Crystal & Space group & Case & Method & Result \\
\hline
intermetallic SrCaPd$_2$Ga & C2 & m/n superlattice, m = 1, n = 1 & r2SCAN meta-GGA & formation energy -0.75 eV per atom \\
intermetallic TiNb & P$\bar{3}$m1 & m/n superlattice, m = 4, n = 4 & PET-MAD-S 1.6 (machine-learned potential) & average volume per atom 18.1 A^3/atom \\
TiMoSe$_2$Te$_2$ & P3m1 & - & OFR2 & near-Fermi-level density of states (DOS, window half-width ≈ 0.4 eV) 0.433 states/eV per atom \\
V$_4$InGaC$_2$ (vanadium indium gallium carbide) & P$\bar{6}$m2 & m/n superlattice, m = 1, n = 1 & BLYP & near-Fermi-level density of states (DOS, window half-width ≈ 0.4 eV) 0.647 states/eV per atom \\
Ta$_2$SiGe$_3$ & Amm2 & - & DFT (PBEsol) & average volume per atom 15.5 A^3/atom \\
Ba2Mg2BiSbH2 & P4mm & 1 + 1 superlattice & PET-OMat-S (machine-learned potential) & formation energy -0.66 eV per atom \\
intermetallic MnSnNi$_6$ & P4/mmm & m/n superlattice, m = 1, n = 1 & DFT (PBEsol) & density ρ 9.406 g/cc; average nearest-neighbour interatomic distance 2.488 Å; cell parameter a 3.615 Å; c-axis lattice parameter 7.101 Å; avg. distance from Mn to its 12 NNs 2.496 Å; avg. distance from Sn to its 12 NNs 2.588 Å \\
intermetallic Sc$_4$AuCu$_2$Cd & R$\bar{3}$m & - & SevenNet-0 (machine-learned potential) & incompressibility 85 GPa \\
LiNbO3-type ZnSnO$_3$ & R3c & - & r2SCAN meta-GGA & average volume per atom 11.3 A^3/atom \\
Rh2SnSiS2 & P21 & 2 + 2 superlattice & HSE06 hybrid DFT & computed E$_g$ 0.27 eV \\
U$_2$BiSbTe$_2$ & P2$_1$/m & m/n superlattice, m = 2, n = 2 & PBEsol+SOC & near-Fermi-level density of states (DOS, window half-width ≈ 0.4 eV) 1.917 states/eV per atom; maximum local spin moment 2.010 Bohr magnetons; maximum magnitude of the site-projected orbital moment 2.806 Bohr magnetons \\
NiAl2 & Fm-3m & - & HSE06 hybrid DFT & computed E$_g$ 0.00 eV \\